[PBE0@PBE] Cs6TeSF2 [Fm-3m]: calculated VBM–CBM gap = 3.5 eV